1. ZnPdSr (space group Pnma): DFT (r2SCAN) Bader volume averaged over Sr sites 19.2 Å^3, Bader volume averaged over Pd sites 27.9 Å^3, Bader volume averaged over Zn sites 19.6 Å^3
2. Mo$_2$Ca$_3$O$_7$ (space group Cc): r²SCAN+U C44 92.9 GPa, C55 67.7 GPa, C66 67.5 GPa, C15 6.3 GPa, C25 -4.2 GPa, C35 -1.9 GPa
3. NiRbI$_3$ (space group P6$_3$/mmc): r²SCAN+U+rVV10 Bader volume averaged over Rb sites 31.1 Å^3, Bader volume averaged over Ni sites 12.3 Å^3, Bader volume averaged over I sites 45.1 Å^3
4. C12H10ClN3O4 (space group P-1): r²SCAN+rVV10 shifted to the HSE06 gap absorption threshold for vertical transitions at α = 1 μm⁻¹ 3.07 eV, computed E$_{onset}$ − E$_g$ 0.04 eV, absorption threshold for vertical transitions at α = 10 μm⁻¹ 4.09 eV, direct-transition absorption coefficient α(589 nm) 0.00 per μm, ideal solar cell efficiency for a 0.5 μm thick absorber with direct absorption only 3.6 %
5. TeSe (space group Cmcm): r²SCAN+rVV10 Bader volume averaged over Te sites 28.0 Å^3, Bader volume averaged over Se sites 25.6 Å^3
6. CoNiCuF$_6$ (space group C2/c): r²SCAN+U Bader volume averaged over Cu sites 9.1 Å^3, Bader volume averaged over Ni sites 8.6 Å^3, Bader volume averaged over Co sites 9.1 Å^3, Bader volume averaged over F sites 12.4 Å^3
7. TiVMnN (space group I4mm): DFT (r2SCAN) ratio of absorption cross-section to particle volume for a small sphere suspended in water at wavelengths of 400 to 700 nm 10 μm²/μm³, ratio of absorption cross-section to particle volume for a small sphere suspended in water at wavelengths of 700 to 1350 nm 4.6 μm²/μm³
8. BaCu$_2$Ge$_3$O$_9$·H$_2$O (space group Cmcm): r²SCAN+U mean atomic volume 12 Å³/atom
9. Y5In4Al (space group P4/mmm): DFT (r2SCAN) shortest Y–Al bond length 3.16 Å, shortest Y–In bond length 3.24 Å
10. ZrCaLi$_2$Cl$_8$ (space group P-1): hybrid DFT (HSE06) computed minimum direct band gap 4.52 eV, computed E$_{gap}$ with SO coupling 4.39 eV
11. Ir$_2$La$_2$Ge$_2$C (space group C2/m): DFT (r2SCAN) avg. Im ε$_{inter}$ for λ from 800 to 2500 nm 20
12. PtMn$_3$ (space group P-4m2): DFT (r2SCAN) volume scaling exponent of the magnetic moment 0.60, modulus of hydrostatic compression 121 GPa [expt.: PtMn3 (Pm-3m): bulk modulus 111 GPa]
13. ZrHfLaN$_3$ (space group P2$_1$/m): DFT (r2SCAN) E$_f$ -1.8 eV atom⁻¹
14. C$_{12}$H$_9$ClFNO$_3$ (space group P-1): r²SCAN+rVV10 E_above_hull 247 meV/atom, atomisation energy per atom 5.14 eV atom⁻¹, D$_{calc}$ 1.74 g/cc
15. InScZnTe$_3$ (space group P2$_1$/m): r²SCAN+rVV10 mean atomic volume 30 Å³/atom
16. MgYb$_2$Se$_4$ (space group Fd-3m): r²SCAN+rVV10 shortest Mg–Se bond length 2.57 Å, shortest Yb–Se bond length 2.82 Å
17. InAg$_2$EuS$_4$ (space group I-42m): DFT (r2SCAN) Bader volume averaged over Ag sites 20.7 Å^3, Bader volume averaged over Eu sites 20.0 Å^3, Bader volume averaged over In sites 16.9 Å^3, Bader volume averaged over S sites 25.5 Å^3
18. Al$_2$Ni$_6$Tb$_3$ (space group Im-3m): DFT (r2SCAN) reflectance at 450 nm 51 %, reflectance at 550 nm 65 %, reflectance at 633 nm 71 %, reflectance at 650 nm 69 %
19. Ba$_2$P$_2$O$_7$ (space group Amm2): DFT (r2SCAN) effective electron mass in the a direction 0.65 m_0, electron effective mass along the b axis 0.65 m_0, electron effective mass along [001] 0.77 m_0
20. ZnFe$_2$Sc$_6$ (space group Immm): DFT (r2SCAN) μ_0M_s 0.12 T, electron spin polarisation at ε$_F$ -15 %
21. BiPt$_2$Pd$_4$ (space group C2/m): DFT (r2SCAN) C46 8.3 GPa
22. AgLaSi (space group P6$_3$mc): DFT (r2SCAN) ε$_2$^inter(0.5 eV) 3.2, ε$_2$^inter(0.75 eV) 6.9, ε$_2$^inter(1 eV) 29, ε$_2$^inter(1.25 eV) 36, ε$_2$^inter(1.5 eV) 25, ε$_2$^inter(2 eV) 14
23. Ga$_2$CuPtCa (space group I-4m2): DFT (r2SCAN) calcium electric field gradient (V$_{zz}$) -0.90 ×10²¹ V/m², Ca quadrupolar asymmetry parameter η$_Q$ 0.00, abs(C$_Q$) for Ca 0.889 MHz, Ca NQR frequency ν$_{NQR}$ (highest line) 0.190 MHz, copper electric field gradient (V$_{zz}$) 1.57 ×10²¹ V/m², Cu quadrupolar asymmetry parameter η$_Q$ 0.00
24. AlSc$_2$YN (space group P4/mmm): DFT (r2SCAN) ε$_2$^inter(3 eV) 12, ε$_2$^inter(5 eV) 5.7